Computed values

Within transition-state theory on r2SCAN-D4//PBE0-D3(BJ), the gas-phase reaction Si(OtBu)4 → Si(OH)(OtBu)3 + Me2C=CH2 (remark: not checked against measurements) is found to have a log10 of the high-pressure-limit unimolecular rate constant k∞ in s⁻¹ at 200 °C of -8.8, a log10 of the high-pressure-limit unimolecular rate constant k∞ in s⁻¹ at 300 °C of -4.7 and a log10 of the high-pressure-limit unimolecular rate constant k∞ in s⁻¹ at 400 °C of -1.8.
Within PBEsol ΔSCF on r2SCAN+rVV10 geometries, a C atom (in C5H8O2; bonded to H and 2 C, and to C of the surface) of reacted acetylacetone (enol) (turned into C6H11O2 (with CH3 from the slab, on Si)) on CH3-terminated amorphous SiO2 (4.1 Si-CH3 nm⁻²) (surface concentration Γ = 0.69 nm⁻²) (remark: not checked against measurements; one small patch, and a learned potential made the glass; other products may be lower) is found to have a C 1s BE shift (ref. C bound to H and 2 C in Hacac vapor) of -0.61 eV.